a Si dangling bond (backed by three C) near the interface of nitrided SiO2 on the polar faces of 4H-SiC, 0.7 Å into the 4H-SiC from interface 1, the Si face, (0001), of 4H-SiC against nitrided SiO2, total charge 0, reaction: Si-H → bare Si + H in a nearby bond; HSE (remark: one path at one site in one model; the bonds that change differ from those named; this method missed its lab check); barrier for the forward reaction 4.34 eV; reverse activation energy 0.39 eV; energy difference between final and initial states, E_f − Ei 3.95 eV
an As dangling bond (backed by one As, one Ga and one In) near the interface of Al2O3 on As-terminated In0.5Ga0.5As(001), 1.3 Å into the In0.5Ga0.5As from interface 1, the upper As-terminated (001) face of In0.5Ga0.5As against Al2O3, total charge 0, reaction: As-H → bare As + H in a nearby bond; HSE (remark: one path at one site in one model; the bonds that change differ from those named; a higher saddle may be missing; not checked against measurements); barrier for the forward reaction 1.23 eV; reverse activation energy 0.78 eV
O vacancy near the interface of SiO2 on Si0.75Ge0.25(001) strained to Si, 0.1 Å into the amorphous SiO2 from interface 1, total charge 0, reaction: Si-Si + H2O → Si-OH + H-Si; r²SCAN (remark: one path at one site in one model; not checked against measurements); barrier for the forward reaction 1.54 eV; reverse activation energy 2.69 eV; energy difference between final and initial states, E_f − Ei -1.14 eV
a regular O atom near the interface of amorphous HfO2 on amorphous In2O3, 1.3 Å into the amorphous In2O3 from interface 1, total charge +1, reaction: O-H → H on another O, sought towards the channel's middle; r²SCAN (remark: one path at one site in one model; not checked against measurements); barrier for the forward reaction 0.09 eV; reverse activation energy 0.57 eV; energy difference between final and initial states, E_f − Ei -0.49 eV
near-interface Si dangling bond backed by three O, SiO2 on Si(111), 4.8 Å into the amorphous SiO2 from interface 2, total charge 0, reaction: Si• + H2 → Si-H + H; LC-ωPBE (remark: one path at one site in one model; the same calculation in HSE06 missed its lab check); barrier for the forward reaction 0.43 eV; reverse activation energy 0.35 eV; energy difference between final and initial states, E_f − Ei 0.09 eV
regular O atom near the a-Al2O3/a-InGa3Zn2O8 interface, 2.4 Å into the amorphous InGa3Zn2O8 from interface 1, total charge +1, reaction: O-H → H on another O, sought towards the channel's middle; r²SCAN (remark: one path at one site in one model; the start is hardly a minimum; not checked against measurements); barrier for the forward reaction 0.02 eV; energy difference between final and initial states, E_f − Ei -0.14 eV
Si dangling bond back-bonded to one Ge, one O and one Si near the interface of HfO2/SiO2 on Si0.75Ge0.25(001) pseudomorphically strained to Si, 0.6 Å into the Si0.75Ge0.25 from interface 1, the upper (001) face of Si0.75Ge0.25 against SiO2, total charge 0, reaction: Si-H → H in one of that atom's back bonds; RPBE (remark: one path at one site in one model; the same calculation in HSE06 missed its lab check); barrier for the forward reaction 2.00 eV
vacant O site near the boundary between non-crystalline Al2O3 and non-crystalline InGaZnO4, 1.5 Å into the amorphous InGaZnO4 from interface 1, total charge +1, reaction: H in the O vacancy → the vacancy + H on a nearby anion; HISS (remark: one path at one site in one model; not checked against measurements); barrier for the forward reaction 1.56 eV; reverse activation energy 1.23 eV; energy difference between final and initial states, E_f − Ei 0.33 eV
an O vacancy near the interface of amorphous HfO2 on amorphous InGaZn4O7, 0.6 Å into the amorphous InGaZn4O7 from interface 1, total charge 0, reaction: the O vacancy + H2 → 2 H on its cations; HISS (remark: one path at one site in one model; the H2 is bound to the site; the reactants have a lower arrangement; not checked against measurements); barrier for the forward reaction 0.09 eV
near-interface Al dangling bond with three N back bonds for Si3N4 on polar-oriented Al0.25Ga0.75N, 0.7 Å into the Al0.25Ga0.75N from interface 1, the metal face, (0001), of Al0.25Ga0.75N against Si3N4, total charge 0, reaction: among the atoms of Al-H + HF, a step that breaks Al-H and N-H and forms H-H; HSE (remark: one path at one site in one model; a more direct path may be much lower; not checked against measurements); barrier for the forward reaction 0.37 eV; reverse activation energy 0.54 eV
O vacancy near the interface of La-doped HfO2/SiO2 on Si(001), 4.8 Å into the amorphous HfO2 from interface 2, the first interface of SiO2 with HfO2, total charge +1, reaction: H in the O vacancy → the vacancy + H on a nearby anion; r²SCAN (remark: one path at one site in one model; not checked against measurements); barrier for the forward reaction 2.71 eV
O vacancy near the interface of SiO2 deposited on the polar faces of GaN, 6.1 Å into the amorphous SiO2 from interface 1, the Ga face, (0001), of GaN against SiO2, total charge 0, reaction: Si-Si + H2O → Si-OH + H-Si; r²SCAN+rVV10 (remark: one path at one site in one model; may include a change elsewhere in the stack; not checked against measurements); barrier for the forward reaction 0.98 eV; reverse activation energy 3.51 eV; energy difference between final and initial states, E_f − Ei -2.54 eV